Calculations on Ni6 Ti1 V1 [P-6m2] with r2SCAN meta-GGA yield a V local moment of 0.59 μ_B.
Calculations on In2 La3 Mg1 [P4/mmm] with r2SCAN meta-GGA yield a Mg local moment of 0.04 μ_B.
Calculations on Rb4La3UTe8 [R-3m] with r²SCAN+rVV10 yield a U local moment of 2.83 μ_B.
With r²SCAN+U, we obtain for Cr1 F6 In1 K2 [Pmmn] a Cr local moment of 2.38 μ_B.
Calculations on Na3MoF6 [P21/c] with r²SCAN+U yield a Mo local moment of 1.74 μ_B.
Calculations on KVCl5 [Imm2] with r²SCAN+U+rVV10 yield a V local moment of 0.93 μ_B.
With r2SCAN meta-GGA, we obtain for Mn1 Rh1 Ru1 V1 [F-43m] a V local moment of 0.35 μ_B, a Mn local moment of 3.81 μ_B, a Ru local moment of 0.24 μ_B and a Rh local moment of 0.43 μ_B.
Calculations on Pu1 S4 Sc3 [R-3m] with r2SCAN meta-GGA yield a Pu local moment of 5.00 μ_B.
Calculations on As2 Ce2 O2 V1 Zn1 [P-4m2] with r2SCAN meta-GGA yield a Ce local moment of 0.84 μ_B, a V local moment of 2.37 μ_B and an As local moment of -0.04 μ_B.
Calculations on AuInCr4S8 [F-43m] with r2SCAN meta-GGA yield an Au local moment of -0.05 μ_B and a Cr local moment of 2.78 μ_B.
Calculations on Co1 Fe7 [R-3m] with r2SCAN meta-GGA yield a Co local moment of 1.94 μ_B.
With r²SCAN+rVV10, we obtain for Na4 Pu3 Se8 U1 [R-3m] a U local moment of 2.53 μ_B.
Calculations on Al1 Br7 Mo1 [Pc] with r²SCAN+U+rVV10 yield a Mo local moment of 1.56 μ_B.
Calculations on C12H8N2O9P2VZn2 [P-1] with r²SCAN+rVV10 yield a V local moment of 0.68 μ_B.
Calculations on LiTlPuBr6 [P-31c] with r²SCAN+rVV10 yield a Pu local moment of 4.03 μ_B and a Br local moment of -0.04 μ_B.
With r²SCAN+rVV10, we obtain for Bi1 Y1 Zr1 [P4/nmm] an Y local moment of 0.14 μ_B and a Zr local moment of 0.12 μ_B.